With vdW-DF-cx, we obtain for the (0001) surface of CoNi2Al4 in R-3m (12.9 Å film) a density of states within about 0.2 eV of the Fermi energy of 0.196 states/eV per atom. With PET-OMat-S (machine-learned potential), we obtain for Ba2Y2Bi2S in I4/mmm a V/N of 36 Å³/atom. With HSE12s, we obtain for a (001) film of PtPd8Sn2 (about 12 Å thick (on the ordered crystal's own axes), with Ni for the outermost Pd) a magnetic moment of 0.4 Bohr magnetons per atom. Calculations on a slab cut parallel to the (100) plane of WTa4C5 (~14 Å thick ({211} of the parent cubic lattice), outermost Ta replaced by Nb) with HISS yield a density of states within about 0.2 eV of the Fermi energy of 0.351 states/eV per atom. Calculations on a neutral Cu antisite on the Ir site (CuIr) (next to 8 Al, 3 Cu and 3 Ir) in Al4CuNi2Ir in Pmm2, No. 25 (32 atoms per supercell) with BEEF-vdW yield a density of states within about 0.4 eV of the Fermi energy of 0.323 states/eV per atom. With hybrid DFT (HSE06), we obtain for the (100) surface of BiSb3Se6 in P21/m (11.4 Å film) a theoretical energy gap of 1.2 eV. Calculations on a (010)-oriented Hf2Se3 surface in P2_1/m, No. 11 (thickness t = 7.3 Å) with HISS yield a vacuum work function of 4.6 eV. Calculations on Rh2ZrSc in P4/mmm, No. 123 with hybrid DFT (HSE06) yield a density of states within about 0.4 eV of the Fermi energy of 0.569 states/eV per atom. Calculations on a neutral Cu-site vacancy (VCu) in CuAgFeO4 in Imma, No. 74 (28-atom supercell, referenced to the pure elements) with DFT (PBEsol) yield a formation enthalpy of 1.7 eV. With SCAN, we obtain for a neutral Ti vacancy in HfTiP in P31m (27-atom cell, from the pure elements) (remark: doubtful: it includes the strain energy of another functional's geometry) a formation enthalpy of 1.6 eV. With DFT (r2SCAN), we obtain for a Ge atom occupying a Sb lattice site (GeSb) (site 4 of 4) in In4CdSb4S in Cm, No. 8 (substituted fraction x = 1/12) a cell length a of 7.851 Å, a lattice constant b of 4.535 Å, a doped-site bond distance d_avg, averaged over the 4 nearest neighbours of 2.616 Å and a volume change per atom of -1.398 %. With DFT (PBEsol), we obtain for a slab cut parallel to the (100) plane of ZnPt5Mn2 (slab thickness ca. 8 Å, Miller indices {110} referred to the underlying cubic lattice) a density of states within about 0.2 eV of the Fermi energy of 0.768 states/eV per atom, a spin polarization near E_F of 21.29 % and a largest atomic spin magnetic moment of 4.029 Bohr magnetons. Calculations on a N atom occupying an O lattice site (NO) (site 1 of 2) in BiSrO3 in R3, No. 146 (4.17% N doping) with hybrid DFT (HSE06) (remark: doubtful) yield a theoretical maximum gap around the Fermi energy of 1.316 eV. Calculations on a (001)-oriented AlGaCl4 surface in P2_1/c, No. 14 (thickness t = 9.4 Å) with DFT (r2SCAN) yield an E_surf of 0.1 J m⁻². With DD-r2SCANH, we obtain for an As atom occupying a Ti lattice site (AsTi) in ilmenite-type TiZnO3 in R-3, No. 148 (substituted fraction x = 1/8) a theoretical maximum gap around the Fermi energy of 2.767 eV, a theoretical gap between the highest occupied and lowest unoccupied levels of 1.734 eV, a total magnetic moment per cell of 1 Bohr magnetons and a largest atomic spin magnetic moment of 0.204 Bohr magnetons. When undoped TiZnO3 (R-3) is measured, the band gap is 3.1 eV. Calculations on the (110) surface of La2PAs in P4/mmm (12.1 Å film) with DFT (PBEsol) yield a density of states within about 0.2 eV of the Fermi energy of 0.061 states/eV per atom. Calculations on a Te atom occupying an I lattice site (TeI) in ScNa2O6I in R-3, No. 148 (substituted fraction x = 1/4) with hybrid DFT (HSE06) (remark: doubtful: it includes the strain energy of another functional's geometry) yield an energy of substitution of -0.7 eV. With DFT (PBEsol), we obtain for a neutral Cd vacancy (site 2 of 8) in Cd2SSe in R3m (48-atom cell) (remark: doubtful) a total magnetic moment per cell of 0.181 Bohr magnetons and a largest atomic spin magnetic moment of 0.030 Bohr magnetons. With r2SCAN+rVV10, we obtain for CuAg2Mg in I-4m2, No. 119 an E_f of 0.0 eV per atom. With r2SCAN+rVV10, we obtain for an atomically thin sheet of TlCaI3 in P2_1/m, No. 11 (2L) a cleaving energy of 0.2 J m⁻². With DFT (r2SCAN), we obtain for the neutral Li interstitial (Li_{i}) in PuO2 in Fm-3m, No. 225 (24 atoms per supercell) (remark: doubtful: the cells may be in different spin or electronic states, so their differences needn't come from the stated change) a density of states within about 0.4 eV of the Fermi energy of 0.443 states/eV per atom. With mBEEF, we obtain for a S atom occupying an O lattice site (SO) (next to 2 Sc and 1 W) in BiWSc2O8 in Cmmm, No. 65 (substituted fraction x = 1/16) a density of states within about 0.4 eV of the Fermi energy of 0.236 states/eV per atom. Calculations on a Co atom occupying a Pt lattice site (CoPt) in L12 PtFe3 in Pm-3m, No. 221 (substituted fraction x = 1/8) with HSE12s yield a density of states within about 0.4 eV of the Fermi energy of 0.381 states/eV per atom, a spin polarization near E_F of -42.84 %, a total magnetic moment per cell of 81.12 Bohr magnetons and a largest atomic spin magnetic moment of 3.429 Bohr magnetons. Calculations on a (010)-oriented VK2Cl3F surface in Immm, No. 71 (thickness t = 9.8 Å) with LDA+U (remark: not the ground state; doubtful: it includes the strain energy of another functional's geometry) yield an E_surf of 0.4 J m⁻². With DFT (PBEsol), we obtain for a neutral N interstitial in Ca4Pd2N in I4/mmm (35-atom cell) a density of states within about 0.4 eV of the Fermi energy of 0.355 states/eV per atom. Calculations on Mg substituting for Rh in TiRh3 in Pm-3m (1 in 24) with hybrid DFT (HSE06) yield a density of states within about 0.4 eV of the Fermi energy of 0.568 states/eV per atom. Calculations on a neutral Nb-on-Ge antisite in Nb6PtGe in Pm-3 (32-atom cell) with DFT (r2SCAN) yield a mean outward relaxation of the nearest neighbours around the defect of 0.045 Å and a maximum change in position of a host atom of 0.054 Å. Calculations on BeCdZnTe3 in P3m1 with DFT (PBEsol) yield an E_f of -0.3 eV per atom. With DFT (r2SCAN), we obtain for the (100) surface of NbWMo in I4mm (11.1 Å film) a vacuum work function of 4.1 eV. With DFT (r2SCAN), we obtain for a Pd atom occupying an Al lattice site (PdAl) in Rh2O3(II)-type Al2O3 (substituted fraction x = 1/16) an energy of substitution of 8.0 eV. With r2SCAN+D3(BJ), we obtain for a S atom occupying a P lattice site (SP) (6-fold site) in AuRbCsP in Amm2, No. 38 (substituted fraction x = 1/8) (remark: doubtful) an energy of substitution of -0.4 eV. With r2SCAN+SOC, we obtain for Sc3Y2SiTe5 in C2/m, No. 12 a density of states within about 0.4 eV of the Fermi energy of 0.297 states/eV per atom.